Calculated properties

A surface Ir atom (bonded to H and 9 Ir; 1.2 Å below the adsorbate-free surface's top heavy atom) beside adsorbed atomic H on Ir(111)-(2×2) with 0.25 ML of O in fcc sites (coverage 0.98 × 10¹⁴ cm⁻²) was studied in r2SCAN ΔSCF on r2SCAN+rVV10 geometries, where its core-level Ir 4f7/2 binding energy (from the Fermi level, calibrated to one measured line) equals 60.40 eV, its core-level Ir 4f7/2 binding-energy shift (relative to the substrate's own line) equals -0.41 eV, its initial-state part of the Ir 4f7/2 shift (relative to the substrate's own line) equals -0.61 eV and its final-state (screening) part of the Ir 4f7/2 shift (relative to the substrate's own line) equals 0.20 eV.